CaPd4Ge2 (space group P42/mnm)
functional: DFT-PBEsol
lowest ω_opt(Γ) (< 0 if imaginary): 83.67 cm^-1

ordered In0.2Ga0.6Al0.2P (space group Imm2)
functional: DFT-PBEsol
lowest ω_opt(Γ) (< 0 if imaginary): 62.37 cm^-1

HfNb11 (space group Cmmm)
functional: PET-MAD-S 1.6 (machine-learned potential)
lowest ω_opt(Γ) (< 0 if imaginary): 76.01 cm^-1

Li2AgAsS4 (space group I-42m)
functional: MACE-MPA-0+D3(BJ) (machine-learned potential)
lowest ω_opt(Γ) (< 0 if imaginary): 48.41 cm^-1

TiPdAl (space group P63/mmc)
functional: EAM (force field)
lowest ω_opt(Γ) (< 0 if imaginary): -31.52 cm^-1

Ra2MgF6 (space group I4/mmm)
functional: PET-MAD-S 1.6 (machine-learned potential)
lowest ω_opt(Γ) (< 0 if imaginary): 54.93 cm^-1

BaSr5O6 (space group C2/m)
functional: DFT-PBEsol
lowest ω_opt(Γ) (< 0 if imaginary): 90.54 cm^-1

Sc3Ir2Sn (space group P4/mmm)
functional: PET-OMat-S (machine-learned potential)
lowest ω_opt(Γ) (< 0 if imaginary): 56.33 cm^-1

LaYNi2Ge4 (space group Amm2)
functional: DFT-PBEsol
lowest ω_opt(Γ) (< 0 if imaginary): 61.45 cm^-1

Ba3Pd2Ga2 (space group Immm)
functional: DFT-PBEsol
lowest ω_opt(Γ) (< 0 if imaginary): 45.70 cm^-1

Ba2AuCu (space group R3m)
functional: SevenNet-0 (machine-learned potential)
lowest ω_opt(Γ) (< 0 if imaginary): 41.16 cm^-1

Zr4TiZn (space group P4/mmm)
functional: DFT-PBEsol
lowest ω_opt(Γ) (< 0 if imaginary): 58.86 cm^-1

AgSn2Sb (space group R-3m)
functional: PET-OMat-S (machine-learned potential)
lowest ω_opt(Γ) (< 0 if imaginary): 72.26 cm^-1

Pd2AuSn4 (space group R-3m)
functional: PET-OMat-S (machine-learned potential)
lowest ω_opt(Γ) (< 0 if imaginary): 44.71 cm^-1

IrSiTe (space group P21/c)
functional: DFT-PBEsol
lowest ω_opt(Γ) (< 0 if imaginary): 89.63 cm^-1

Ca2SnSe4 (space group Pbam)
functional: DFT-PBEsol
lowest ω_opt(Γ) (< 0 if imaginary): 47.07 cm^-1

TaWMo2 (space group Immm)
functional: PET-OMAD-S (machine-learned potential)
lowest ω_opt(Γ) (< 0 if imaginary): 151.5 cm^-1

TlHCl2 (space group P21/m)
functional: rVV10
lowest ω_opt(Γ) (< 0 if imaginary): 22.07 cm^-1

Fr2NaInF6 (space group Fm-3m)
functional: PET-MAD-S 1.6 (machine-learned potential)
lowest ω_opt(Γ) (< 0 if imaginary): -29.74 cm^-1

Sr3MgIn (space group Cmcm)
functional: DFT-PBEsol
lowest ω_opt(Γ) (< 0 if imaginary): 33.48 cm^-1

Y2Pt6Si (space group R-3m)
functional: PET-OMAD-S (machine-learned potential)
lowest ω_opt(Γ) (< 0 if imaginary): 52.63 cm^-1

FeCo5Pd (space group R3m)
functional: DFT-PBEsol
lowest ω_opt(Γ) (< 0 if imaginary): 52.26 cm^-1

BaCaZnIn (space group F-43m)
functional: DFT-r2SCAN
lowest ω_opt(Γ) (< 0 if imaginary): 57.82 cm^-1

barium bismuth oxyborate (BaBiBO4) (space group C2/m)
functional: MACE-MPA-0 (machine-learned potential)
lowest ω_opt(Γ) (< 0 if imaginary): 33.04 cm^-1

copper(II) tantalate (CuTa2O6) (space group P-1)
functional: DFT-PBEsol
remark: not the ground state
lowest ω_opt(Γ) (< 0 if imaginary): 117.3 cm^-1

yttrium tantalate (YTaO4) (space group I41md)
functional: SevenNet-0 (machine-learned potential)
lowest ω_opt(Γ) (< 0 if imaginary): 68.09 cm^-1

YZnNiGe2 (space group I-4m2)
functional: SevenNet-l3i5 (machine-learned potential)
lowest ω_opt(Γ) (< 0 if imaginary): -32.55 cm^-1

ordered Sc2AgIn0.5Al0.5 (space group R-3m)
functional: PET-OMat-S (machine-learned potential)
lowest ω_opt(Γ) (< 0 if imaginary): 51.46 cm^-1

TiMoC (space group I41md)
functional: DFT-PBEsol
lowest ω_opt(Γ) (< 0 if imaginary): 182.4 cm^-1

Rb2CdCl2Br2 (space group I4/mmm)
functional: PET-OMAD-S (machine-learned potential)
lowest ω_opt(Γ) (< 0 if imaginary): 40.57 cm^-1

Co2PtNiCu4 (space group P3m1)
functional: MACE-MPA-0 (machine-learned potential)
lowest ω_opt(Γ) (< 0 if imaginary): 35.59 cm^-1

ordered Sn0.8Ge0.2S0.2Se1.8 (space group Cm)
functional: PET-MAD-S 1.6+D3(BJ) (machine-learned potential)
lowest ω_opt(Γ) (< 0 if imaginary): 41.17 cm^-1